* Cl2 on an isolated monolayer of WS2, associative (non-dissociative) adsorption at 0.72 nm⁻²: r2SCAN+rVV10 shortest nonbonded Cl···S distance between adsorbate Cl and surface S 2.82 Å, largest Δd(Cl-Cl) on adsorption 0.042 Å